Computed values

compound	system	theory	remark	result
hydroxylated m-HfO2(-111) slab with 2.3 singly coordinated and 2.3 bridge-bonded OH groups per nm² of surface	surface Hf atom (bonded to 6 O, and to N of the adsorbate; 1.7 Å below the adsorbate-free surface's top heavy atom; one of 2 alike) beside intact adsorbed Hf(NMe2)4, at a coverage of 0.76/nm²	HSE06 ΔSCF on r2SCAN+rVV10 geometries	its lab check passed, but had no case like this; at best metastable, as a reacted form is lower; less sure for a transition metal in a compound	core-level Hf 4f7/2 binding-energy shift (relative to the substrate's own line) -0.02 eV
α-cristobalite SiO2(101) with 4.9 single silanols per nm²	Hf atom (in C12H29HfN3; bonded to 3 N, and to 2 O of the surface) of the adsorbed product of the step O-Hf(NEt2)3* + H → O-Hf(NEt2)2(NEtCHMe)* + H2 (earlier: Hf(NEt2)4 binds at O-H and loses NEt2 as HNEt2), coverage 0.61 per nm²	HSE06 ΔSCF on r2SCAN+rVV10 geometries	not checked against measurements; the product may have lower forms; less sure for a transition metal in a compound	core-level Hf 4f7/2 binding-energy shift (relative to Hf bonded to 4 N in gaseous Hf(NEt2)4) 0.77 eV